Calculated properties

According to HISS, V_O + H near the interface of a-HfO2 on a-InGaZnO4 (at a depth of 2.0 Å in amorphous InGaZnO4 from interface 2) (remark: one site in one model; a metastable level in HSE06; the glass itself may hold the carrier; the passivant doesn't stay bonded at the defect; its depth differs with its charge; the same calculation in HSE06 missed its lab check) has a (+2/+1) charge transition level above the VBM of amorphous InGaZnO4 of 2.83 eV. According to HISS, C on O's site with added H near the interface of amorphous SiO2 on amorphous InGaZnO4 (model 2) (at a depth of 6.6 Å in amorphous InGaZnO4 from interface 1) (remark: one site in one model; the glass itself may hold the carrier; the passivant doesn't stay bonded at the defect; includes a wider rearrangement of the stack; an unsure charge correction; its depth differs with its charge; the same calculation in HSE06 missed its lab check) has a (+7/-1) charge transition level above the VBM of amorphous InGaZnO4 of 3.14 eV. According to r2SCAN, aluminum substituting for gallium near the interface of amorphous Al2O3 on amorphous InGaZnO4 (a-InGaZnO4 side, 2.2 Å from interface 1, site with 5 O nearest neighbors) (remark: one site in one model; a metastable level in HSE06; includes a wider rearrangement of the stack; the same calculation in HSE06 missed its lab check) has a (+1/0) charge transition level above the VBM of amorphous InGaZnO4 of 0.03 eV.